Computed values

DFT (r2SCAN) run on a-Ga2O3, Ga atom (bonded to 6 O; 3.28 Å from the defect) at an O vacancy holding two H (charge 0; as two H on metals; the missing O was bonded to 3 Ga; nearest metals Ga at 1.8 Å, Ga at 1.8 Å, Ga at 2.5 Å, Ga at 3.1 Å and Ga at 3.5 Å) (remark: not checked against measurements; a learned potential made the glass; with the core hole its sign may differ) finished: initial-state gallium 1s core-electron binding energy minus its mean value in the film without defects = -0.39 eV, initial-state Ga 1s core-level binding energy shift relative to the same atom in the defect-free structure = 0.12 eV
rev-vdW-DF2 run on the reaction CH3OH* → CH2OH* + H* on Mo(110) precovered with 6.2 Br per nm², 1.12 nm² cell (remark: this method missed its lab check on clean surfaces' barriers; any barrier to entering the layer is left out) finished: apparent activation energy relative to the gas-phase reactant = 0.20 eV
HSE06 on r²SCAN geometries run on a-InGaZnO4, Zn atom (bonded to 4 O; to 5 O without the defect; 2.42 Å from the defect) at an O vacancy holding one H (charge -1; as H on metal; the missing O was bonded to 1 In, 1 Ga and 2 Zn; nearest metals Ga at 1.7 Å, Zn at 2.0 Å, Zn at 2.4 Å, In at 3.1 Å and Ga at 3.2 Å) (remark: such values missed their lab check; a learned potential made the glass; it may ionize in a larger cell; metals trap two of the electrons, and in HSE06 such forms are almost never as stable as charge +1) finished: QCC C_Q for Zn-67 = 30.4 MHz
transition-state theory on r²SCAN+rVV10 (no better than guessing on published processes) run on bare Cu(111) vs. a-HfO2 (6.7 OH/nm²), initial uptake of HfI4 after the inhibitor trimethoxy(propyl)silane (100 Pa; a full layer wherever it stays), precursor supplied at 10 Pa (remark: this method missed its lab check on sticking probabilities; first steps on ideal surfaces, not a film's selectivity; one patch of a glass that a learned potential made; this approach missed its lab check on selectivity) finished: log10(R_Cu(111)/R_HfO2) for uptake at 150 °C = 7.7
r²SCAN+rVV10 run on Ir(111), with a quarter layer of O in fcc hollows (2×2), Ga atom (bonded to 3 C, and to O of the surface) of intact adsorbed GaEt3, coverage 0.98 per nm² (remark: at best metastable, as a reacted form is lower) finished: Ga-C bond distance = 2.00 angstrom, Ga–O bond length to the surface = 2.05 angstrom, height above the topmost non-hydrogen atom of the adsorbate-free surface = 2.1 angstrom
ωB97M-V/SMD//B3LYP-D4 with no outer waters run on aqueous-phase [Sb(HO2)(OH)5]−, octahedral, singlet, ligand bound by 1 O, protonated at O; ligand, in any protonation state: peroxide finished: IAO charge on Sb = 2.38 e, partial charge of the coordinated HO2 group in the intrinsic atomic orbital basis = -0.62 e, mean q_IAO per OH ligand = -0.55 e, IAO charge on the most positive H = 0.401 e
r²SCAN+rVV10 run on OH adsorbed on bare NiSi(010), in the setting Pnma, whose b is the shortest axis, coverage 0.89 per nm², intact (remark: not checked against measurements; the thin slab distorts; the surface is metastable, as it has a lower form) finished: energy of adsorption, negative when adsorption is favorable = -4.43 eV
DFT-PBEsol run on h-BN-like bulk AlN (layers kept flat) with 50 cat.% Sc filling consecutive basal planes one at a time, Al24Sc24N48 supercell, zero stress (remark: not checked against measurements) finished: relative energy (wurtzite phase = 0) = -54.7 meV per formula unit
DFT (r2SCAN) run on gallium-doped silicon (Fd-3m) with a substitutional dopant concentration of 9.2×10²⁰ cm⁻³ (1.85 at.%), neutral dopants in a periodic supercell, undoped r2SCAN lattice parameters, without SOC (remark: not checked against measurements) finished: hole–dopant scattering potential (rms matrix element × cell volume) for states 0.67 Å⁻¹ apart and 0.38 eV from the band edge = 44 eV Å³
RPBE run on C11b MoSi2 (114)[1-10] symmetric tilt grain boundary containing interstitial B, 0.81 nm² per solute atom (remark: not checked against measurements) finished: E_seg at the most stable site, relative to a bulk MoSi2 interstitial site (negative = bound) = -1.69 eV
r²SCAN+rVV10 run on SiPh(OMe)3 adsorbed on 4H-SiC(0001), with one OH on each top Si atom, coverage 0.56 per nm², intact (remark: an idealized termination) finished: surface distortion energy = 0.14 eV, E_def(adsorbate) = 0.06 eV, interaction energy (E_int) of the distorted fragments, adsorbate and surface = -1.15 eV, E_ads,nl (nonlocal dispersion part of the adsorption energy) = -0.62 eV
PBE0-D3(BJ)/SMD//B3LYP-D4 with no outer waters run on reaction of aqueous FeCl3(H2O)3 with Cl⁻ to form FeCl4⁻ and 3 H2O (remark: the same calculation in ωB97M-V/SMD missed its lab check; the method's mean absolute error on like measurements is 8.8 log units) finished: log K for binding at 25 °C = 13.8
DD-PBE0 on HSE06 geometries run on α-quartz SiO2, defect pair of a magnesium substitutional on silicon and a nitrogen substitutional on oxygen (Mg_Si–N_O), q = +1, S = 1, approximate C1 symmetry (remark: such values missed their lab check; not corrected for spin contamination) finished: spin-spin contribution to the zero-field splitting D = 43688 MHz, unsigned ZFS E value (electron spin dipolar term only) = 369 MHz
DFT (r2SCAN) run on rock salt GaN with Sc on 33.3% of the cation sites, stress-free, one quasi-random Ga32Sc16N48 cell (remark: the same calculation in r2SCAN+rVV10 missed its lab check) finished: relative energy (wurtzite phase = 0) = 381.4 meV per formula unit
HSE06 (partly with r²SCAN force constants) + T-matrix and Boltzmann transport run on diamond cubic Si in Fd-3m, substitutional lead impurity (Pb_Si), neutral charge state (remark: the same calculation in r2SCAN missed its lab check) finished: threshold defect concentration (10% decrease in lattice thermal conductivity κ_lat, 300 K) = 1.3e+18 per cm³, threshold defect concentration (50% decrease in lattice thermal conductivity κ_lat, 300 K) = 4.3e+19 per cm³
r²SCAN+rVV10//rev-vdW-DF2 run on Nb3I8 in R-3m (remark: open d shells are described poorly without a U; only collinear orders in a small cell were searched) finished: total magnetization per formula unit = 0.00 Bohr magnetons, largest atom-resolved magnetic moment = 0.20 Bohr magnetons
ωB97X-D3(BJ) run on gaseous AlCl2(NC4H8), name: dichloro(pyrrolidino)aluminium finished: Al–Cl interatomic distance (central atom to ligand) = 2.083 angstrom, r(Al-N) = 1.745 angstrom, angle subtended at Al by two Cl atoms = 119 °, angle between the Al–Cl and Al–N bonds = 120 °
DFT (r2SCAN) run on the Σ9 (110)/(-7-78)[1-10] asymmetric tilt grain boundary in bcc Ta (remark: this method missed its lab check; may depend on the cell's size) finished: interfacial energy of the grain boundary = 1.390 J m-2, excess volume per unit area = 0.18 angstrom
DFT (r2SCAN) run on zinc-blende InP in F-43m, vacancy of In, net spin 1 μB at charge -2 and 0 μB at charge -3 (remark: such values missed their lab check) finished: effective vibrational energy ħΩ of the charge -2 state along the -2/-3 configuration coordinate = 10 meV, ΔE_rel at q = -3, initial geometry q = -2 = 0.31 eV, Huang–Rhys factor for lattice relaxation after the charge-state change -2 → -3, evaluated in charge state -3 = 23, effective vibrational energy ħΩ of the charge -3 state along the -2/-3 configuration coordinate = 13 meV
PBE0-D3(BJ)//ωB97X-D3(BJ) run on gas-phase dissociative ionization e⁻ + BCl2(OMe) → BCl(OMe) + Cl⁺ + 2 e⁻ (remark: not checked against measurements) finished: thermochemical reaction threshold ΔE(0 K) = 18.05 eV
r²SCAN+rVV10 run on initially bare Ge(100), with buckled dimers (p(2×2)), after adsorbing 4.7 Cl per nm², 1.28 nm² cell (remark: from a provisional projection) finished: mean ICOHP of the intact Ge–Ge back bonds before modification, for surface Ge bonded to 1 Cl of the added atoms = -4.86 eV, back-bond strength as mean ICOHP after modification, intact Ge–Ge bonds of surface Ge bonded to 1 added Cl = -4.96 eV
transition-state theory on rev-vdW-DF2//r²SCAN+rVV10 run on clean GaN (10-10), reaction AlCl3(g) → AlCl2* + Cl* (dissociative adsorption; AlCl2 goes to the Ga atom and Cl to the N atom) at two bonded surface atoms (bare Ga and bare N), cell cross-section 1.32 nm² parallel to the surface (remark: r2SCAN+rVV10 missed its lab check on barriers) finished: log10(rate/s⁻¹) per free site from the gas at 1 Torr, 1100 °C = -1.3, log₁₀ of the first-order rate constant for reaction from the adsorbed state, in s⁻¹, at 700 °C = -6.0, log₁₀ of the first-order rate constant for reaction from the adsorbed state, in s⁻¹, at 900 °C = -2.7, log₁₀ of the first-order rate constant for reaction from the adsorbed state, in s⁻¹, at 1100 °C = -0.3
r²SCAN + a Boltzmann size-effect model run on CrB-type YSi, (101)-oriented single crystal, current direction [10-1], completely diffuse boundary scattering at the surfaces (remark: not checked against measurements; its bulk resistivity comes from a calculation that missed its lab check) finished: electrical resistivity at T = 295 K for a square cross-section interconnect line with 5 nm width = 122 μΩ-cm, electrical resistivity at T = 295 K for a square cross-section interconnect line with 10 nm width = 84.4 μΩ-cm, electrical resistivity at T = 295 K for a square cross-section interconnect line with 20 nm width = 64.8 μΩ-cm
ωB97M-V//r²SCAN+rVV10 run on clean monoclinic HfO2(-111) surface, etch step *HfF + HF(g) → *HfF-F + H (on 1 O) (HF splitting its H-F bond; once the site has reacted with 1 HF), simulation cell with a 1.31 nm² cross-section parallel to the surface (remark: not checked against measurements; a higher saddle may lie on the way; the saddle covers only a later part of the step) finished: E_TS − E_IS = 0.05 eV, transition state energy with respect to the separated reactants = -1.40 eV
CCSD(T)//ωB97X-D3(BJ) run on the gas-phase dissociation GaF2Cl → GaF2 + Cl (remark: not checked against measurements) finished: ΔE_diss(0 K) = 4.17 eV
r²SCAN+rVV10 run on free-standing (112) slab of tetragonal (P42/nmc) ZrO2 with 8 cation layers, O exchanged for NH on both surfaces at 3 per 37 Å² each, indexed to lattice parameters 3.6, 3.6 and 5.2 Å (remark: not checked against measurements) finished: tensile (+) or compressive (−) surface stress along the cell's 5.08 Å axis = -3.25 N/m, surface stress f_⊥ (perpendicular to the 5.08 Å cell edge, positive for tension) = 7.26 N/m, magnitude of the surface shear stress along the 5.08 Å cell edge = 0.03 N/m
transition-state theory on optB88-vdW//r²SCAN+rVV10 run on bare ruthenium(0001), bis(ethylcyclopentadienyl)ruthenium adsorbed on a full inhibitor layer of aniline (bound by aniline → C6H6N* + ½ H2; 1.9 per nm²), less one molecule per cell,, A = 1.57 nm², P = 10 Pa (remark: not checked against measurements; with estimated vibrations) finished: base-10 logarithm of the equilibrium fractional coverage of the intact adsorbate at 250 °C, without reactions = 0.0
PBE0-D3(BJ)//ωB97X-D3(BJ) run on the gas-phase dissociative ionization e⁻ + Ge(OH)(OtBu) → Ge(OH)⁺ + OtBu + 2 e⁻ (remark: not checked against measurements) finished: thermochemical reaction threshold ΔE(0 K) = 10.79 eV
PBE0-D3(BJ)//ωB97X-D3(BJ) run on the gas-phase dissociative electron attachment e⁻ + BBr3(thf) → BBr2(thf)⁻ (as loosely held pieces) + Br, thf: tetrahydrofuran (remark: not checked against measurements) finished: thermochemical reaction threshold ΔE(0 K) = 3.22 eV
PBEsol on r²SCAN geometries run on AlN in P63mc, P on N's site at the inversion domain boundary of the type IDB* on (10-10), charge 0 (remark: not checked against measurements) finished: E_seg at the site nearest the fault plane, negative for binding = 0.082 eV, ΔE_seg (most favorable site near the fault, negative = segregation favored) = -0.026 eV
r²SCAN+rVV10 run on bare copper(111), reaction RuO4 → RuO3* + O* at a full inhibitor layer of benzenethiol (bound by PhSH → C6H5S* + ½ H2; 5.4 per nm²), less one molecule per cell,, cell footprint 1.48 nm² (remark: not checked against measurements; the inhibitors move aside, over an unknown barrier) finished: adsorbed-product state energy with respect to the isolated reactants = -2.51 eV
r²SCAN ΔSCF on HSE06+D3(BJ) geometries run on a-HfO2 on monolayer MoS2, Hf atom (bonded to 6 O at 1.92 to 2.42 Å; 5.7 Å into the amorphous HfO2 from the interface) in a stack (remark: atoms' shifts narrowly missed their lab check; one small model of the interface; the frozen core made Hf's shifts 21% too large in test molecules) finished: ΔBE(Hf 4f) vs. the amorphous HfO2 interior mean = -0.29 eV